Computed values

We ran DFT-PBEsol on Zr2TaC3 in I4/mmm and found that its volume is 12.1 Å3/atom.
When an Al-on-Ga antisite defect in MgGaAlO₄ (magnesium gallium aluminum oxide) in P4₁22, no. 91 is calculated with r2SCAN, against HSE06's band edges, the donor CTL below the CB minimum is 4.75 eV and the depth of the deepest CTL from the closest band edge is 0.85 eV.
When the (101̄1) facet of intermetallic La₂Ir₇ in R3̄m, no. 166 is calculated with DFT-r2SCAN, the γ_surf is 1.84 J m-2.
When spinel Y₂CdSe₄ in Fd3̄m, no. 227 is calculated with HSE06 with spin-orbit coupling where it matters, at 300 K, the density of states effective mass of holes calculated with the HSE06 hybrid functional is 1.15 m₀.